Simulation summary

r²SCAN gives a sheet of HfTaS3Se (Pm) (2 layers) a near-Fermi-level density of states (DOS, window half-width ≈ 0.2 eV) of 0.374 states/eV per atom.
WC gives a thin (100)-oriented layer of Ag8Cu (t_film ≈ 9 Å, surface ∥ parent {731}_cubic, outermost Ag → Pd) a near-Fermi-level density of states (DOS, window half-width ≈ 0.2 eV) of 0.331 states/eV per atom.